First-principles data

## gaseous CoH(CO)⁺, quartet, cation of: carbonylhydridocobalt
ωB97M-V//ωB97X-D3(BJ) results
remark: a ground state's spin is unsure
E_elec(S = 1/2) − E_elec(S = 3/2): 0.17 eV